{"compound": "polar orthorhombic (Pca21) Hf0.5Zr0.5O2 with Mg on 3.12% of the cation sites and compensating vacancies on 1.56% of the O sites", "system": "(001) film at +2% biaxial strain, one quasi-random Zr16Hf15MgO63 cell", "method": "r2SCAN+rVV10", "average AIM (Bader) charge of Mg [e]": 1.77, "average AIM (Bader) charge of Hf [e]": 2.73, "average AIM (Bader) charge of Zr [e]": 2.69, "average AIM (Bader) charge of O [e]": -1.36}
{"compound": "the gas-phase dissociative ionization e⁻ + PH(CF3) → P(CF3)⁺ (rearranged) + H + 2 e⁻", "method": "r2SCAN-D4//ωB97X-D3(BJ)", "remark": "not checked against measurements", "0 K thermochemical limit for the reaction [eV]": 11.35}
{"compound": "Ta substituting for Co at the Σ11 (113)[1-10] symmetric tilt grain boundary in fluorite CoSi2", "system": "1.07 solute atoms per nm²", "method": "LAK + Landauer transport", "remark": "the same calculation in r2SCAN missed its lab check on pure metals' clean boundaries; may not be converged", "additional specific resistance due to the solute [fΩ m²]": 0.43, "resistance–area product (RA) [fΩ m²]": 2.49, "mean electron reflection probability [%]": 66.4, "area-normalised Landauer conductance, G/A [×10¹⁵ S/m²]": 0.2665}
{"compound": "amorphous InGaZnO4 quenched at 270 K/ps", "system": "Zn atom (bonded to 4 O at 1.89 to 1.99 Å), pristine structure from quench run 2", "method": "LAK on r2SCAN geometries", "remark": "such values missed their lab check; a learned potential made the glass", "C_Q (e²qQ/h) of ⁶⁷Zn [MHz]": 20.7}
{"compound": "bare Ru(0001)", "system": "C atom (bonded to H and 2 C, and to Ru of the surface; one of 4 alike) of intact adsorbed benzotriazole, coverage 0.99 per nm²", "method": "PBEsol ΔSCF on r2SCAN+rVV10 geometries", "remark": "its lab check passed, but had no case like this", "E_B(C 1s) (E_F = 0, calibrated to one experimental line) [eV]": 284.40}
{"compound": "gas-phase reaction Sb(SiMe3)3 + H2O → Sb(SiMe3)2(OH) + SiHMe3", "method": "r2SCAN-D4//PBE0-D3(BJ)", "remark": "not checked against measurements", "reaction enthalpy at 298 K [kJ mol⁻¹]": 54.9}
{"compound": "unsupported 6-cation-layer slab model of the (0001) surface of α-Al2O3 (corundum, R-3c)", "system": "indexing cell: 4.8 × 4.8 × 13.0 Å, adsorbates: none", "method": "r2SCAN+rVV10", "remark": "not checked against measurements", "average cation Bader charge in cation layer 1 from the surface (averaged over both surfaces) [e]": 2.48, "average cation Bader charge in cation layer 2 from the surface (averaged over both surfaces) [e]": 2.52, "average cation Bader charge in cation layer 3 from the surface (averaged over both surfaces) [e]": 2.52}
{"compound": "a-GaZnO (Ga:Zn = 1:2)", "system": "Zn atom (neighbours O at 1.91, 1.91 and 2.10 Å; nearest metal Zn at 2.77 Å; 2.08 Å from the defect) with the most spin in its sphere at an O vacancy (charge +1; the missing O was bonded to 4 Zn; nearest metals Zn at 1.8 Å, Zn at 2.0 Å, Zn at 2.1 Å, Ga at 2.9 Å and Zn at 3.0 Å)", "method": "r²SCAN", "remark": "not checked against measurements; a learned potential made the glass; the isotropic part lacks core polarization; this form is never the stable one in HSE06", "⁶⁷Zn isotropic hf coupling [MHz]": 184, "principal value of A(⁶⁷Zn) with the smallest magnitude [MHz]": 174, "⁶⁷Zn hyperfine tensor eigenvalue of second-largest magnitude [MHz]": 178, "⁶⁷Zn hyperfine coupling A_zz (largest-magnitude principal value) [MHz]": 201}
{"compound": "3R-MoS2", "space_group": "No. 160", "system": "arsenic interstitial (As_i), growth conditions chosen to minimise the dopant's formation energy, As chemical potential 0 eV referenced to the element", "method": "r2SCAN+rVV10 with HSE06 band edges", "remark": "a lower state may be missing; the defect may not keep this charge in a larger cell; not checked against measurements", "defect formation energy at the valence band maximum (q = -2) [eV]": 6.79}
{"compound": "monoclinic HfO2", "space_group": "No. 14", "system": "magnesium-silicon pair (Mg_Hf–Si_Hf), charge -2, C1 symmetry, local vibrational mode: the highest of 2, mainly a stretch of O-Si", "method": "r²SCAN", "remark": "its lab check passed, but had no case like this", "ω_harm [cm-1]": 910, "harmonic frequency with the defect's ²⁸Si replaced by ³⁰Si [cm-1]": 899, "harmonic frequency ω with an O atom 1.64 Å away from the defect's Si labeled as ¹⁸O instead of ¹⁶O [cm-1]": 891}
{"compound": "the reaction AlH(CH3)Cl* → AlH(CH3)* + Cl* on Al-terminated θ-CuAl2(001)", "method": "harmonic transition-state theory on r2SCAN+rVV10//rev-vdW-DF2", "remark": "the same calculation in rev-vdW-DF2 missed its lab check on barriers", "log10(k_f/s⁻¹) at 200 °C": 9.1, "log10(k_f/s⁻¹) at 300 °C": 9.8, "log10(k_f/s⁻¹) at 400 °C": 10.3, "lg(k_rev/s⁻¹) at 300 °C, site-normalised, unit coverages": 11.9, "log10 of the reactive sticking coefficient at 300 °C": 0.0}
{"compound": "orthorhombic rhenium germanide (Re3Ge7)", "space_group": "No. 63", "system": "r²SCAN geometry, a < b < c setting", "method": "r²SCAN", "G/A (ballistic) across (111) [×10¹⁵ S/m²]": 0.149}
{"compound": "cubic Lu-Ru compound LuRu", "space_group": "No. 221", "system": "r2SCAN-relaxed structure", "method": "r2SCAN + Boltzmann transport with a constant mean free path", "remark": "this method missed its lab check", "ordinary low-field Hall coefficient R_H at 295 K (negative for electrons) [×10⁻¹⁰ m³/C]": 1.08}
{"compound": "gaseous Al(SiH3)Cl", "system": "name: chloro(silyl)aluminium", "method": "binary-encounter-Bethe (BEB) theory on Hartree-Fock orbitals with an ωB97M-V threshold", "remark": "not checked against measurements", "maximum total electron ionization cross section σ_max [Å²]": 11.2, "electron impact energy at maximum σ_ion [eV]": 58}
{"compound": "anatase-type TiO2 containing 1 oxygen vacancy and 2 Ti-site Sc for every 12 formula units", "system": "most stable configuration found, cell and ions fully relaxed, P1 symmetry, ideal anatase axes (a ≤ b), single-domain response at fixed strain, T = 0 K", "method": "PBEsol", "remark": "the same calculation in r2SCAN+rVV10 missed its lab check; the field probably drives it into or near another form; the cell is polar, so this may be a frozen ferroelectric's response", "ε_r along b between E = −1 and +1 MV/cm": 69.4, "induced polarization ΔP_b at 1 MV/cm (E ∥ b, polarity with the weaker response) [μC cm⁻²]": 3.12, "volumetric capacitive energy density at 1 MV cm⁻¹ along b, for the field sign giving the smaller induced polarization [J/cm³]": 1.48, "ΔP_b from 0 to 1 MV/cm (E ∥ b, softer sense) [μC cm⁻²]": 8.99, "energy storage density at 1 MV/cm along b, in the softer direction [J/cm³]": 5.71}
{"compound": "β-Si3N4(0001) slab with coverages of 6.0 nm⁻² for Si-H and 6.0 nm⁻² for NH", "system": "HfCl4 adsorbed, surface cell area 1.50 nm²", "method": "r2SCAN+rVV10", "minimum Cl(molecule)–H(surface) distance [Å]": 2.56, "Bader net charge of the adsorbate [e]": -0.05}